According to DFT (PBE), BaSrHfPbO6 (Pmm2) (using the BaSrHfTiO6 cell parameters) (remark: doubtful) has a directionally averaged hole effective mass (harmonic mean) of 0.877 m_0.